* solid Cu(C15H21N2)2 (C15H21N2 has SMILES CN=C(C=C(C)[N-]CC(C)C)c1ccccc1), crystalline molecular solid, C2/c symmetry, primitive-cell Z = 2: PBE0-D4//rev-vdW-DF2 (remark: the same calculation in rev-vdW-DF2 missed its lab check on differences between like compounds) energy of sublimation in the static-lattice approximation 157.1 kJ/mol, latent heat of sublimation at 298 K 150.5 kJ/mol, change in D4 dispersion energy on sublimation (static, gas minus crystal) 190.2 kJ/mol